Computed values

SnZnAgCuS4 (space group P21) | revM06 (remark: doubtful: it includes the strain energy of another functional's geometry) | Cu2ZnSnS4–Ag2ZnSnS4 mixing energy (Pmc21 endmembers as reference) 3.345 meV atom⁻¹